Calculated properties

HSE06 run on BaGaHSn (P3m1), native hydrogen interstitial (remark: further charges may be stable) finished: (+1/−1) level relative to the valence band maximum = 0.72 eV, (+1/−1) level's depth below the conduction band minimum = 0.10 eV
HSE06 + SOC run on BaCuTe3Y (Cmcm) finished: S (undoped, 600 K) = 4 μV K⁻¹
r2SCAN run on BHNa2O3 (Pnma), temperature: 300 K finished: median mean free path of heat-carrying phonons = 4.1 nm, median phonon lifetime (heat-carrying modes) = 1.4 ps
r2SCAN run on Ba2O8OsU (P-1) finished: zz component of the Os electric-field-gradient tensor in its principal axis system = 9.66 ×10²¹ V/m², EFG asymmetry (Os) = 0.73